First-principles data

Calculations on an isolated sheet of BiGeSbTe4 in R3m (1 monolayer) with DFT-LDA (remark: doubtful) yield an electron affinity (EA) of 4.35 eV.